{"formula": "rhombohedral GePt2SiZr2", "sg": "#160", "xc": "B3PW91", "calculated band gap [eV]": 2.10}
{"formula": "Be2Al2Si2P5N", "sg": "P1", "case": "-3.6% uniaxial strain along [100], other dimensions held", "xc": "r²SCAN", "calculated band gap [eV]": 0.92}
{"formula": "cubic scandium aluminum nitride (Sc3AlN4)", "sg": "#221", "case": "under uniaxial strain of -1.5% in the [001] direction", "xc": "HSE06", "calculated band gap [eV]": 1.38}
{"formula": "monoclinic barium platinum phosphide (BaPtP2)", "sg": "#10", "xc": "HSE06", "calculated band gap [eV]": 0.00}
{"formula": "tetragonal Mg-Co-Ga compound MgCoGa", "sg": "#107", "xc": "r²SCAN", "calculated band gap [eV]": 0.00}
{"formula": "orthorhombic barium lead fluoride (BaPb2F6)", "sg": "#71", "xc": "DD-r²SCANH", "calculated band gap [eV]": 7.58}
{"formula": "trigonal Ag2Ga2S3Te", "sg": "#156", "xc": "LDA", "calculated band gap [eV]": 0.00}
{"formula": "hexagonal Li-Ru compound LiRu", "sg": "#187", "xc": "HSE06", "calculated band gap [eV]": 0.00}
{"formula": "rhombohedral MoSTe", "sg": "#160", "case": "+2% biaxial (0001) strain at constant perpendicular cell length", "xc": "GW (G0W0@r²SCAN)", "calculated band gap [eV]": 0.74}
{"formula": "WMoPtNi", "sg": "Pmmm", "xc": "PBEsol", "calculated band gap [eV]": 0.00}
{"formula": "tetragonal lanthanum magnesium platinum germanide (LaMgPtGe2)", "sg": "#119", "case": "using the SrMgPtGe2 cell parameters", "xc": "PBEsol", "calculated band gap [eV]": 0.00}
{"formula": "monoclinic AlBN2", "sg": "#8", "case": "at p = 1.5 GPa", "xc": "LDA", "calculated band gap [eV]": 2.86}
{"formula": "monoclinic Al2In2NP3", "sg": "#8", "xc": "r²SCAN", "calculated band gap [eV]": 0.37}
{"formula": "V3Zn6Al2Ga", "sg": "C2/m", "case": "at 6 GPa", "xc": "BEEF-vdW", "calculated band gap [eV]": 0.00}
{"formula": "trigonal niobium vanadium carbide (Nb2VC3)", "sg": "#164", "xc": "HSE06", "calculated band gap [eV]": 0.00}
{"formula": "Ti2TaGe2Si4", "sg": "C222", "xc": "HSE06", "calculated band gap [eV]": 0.00}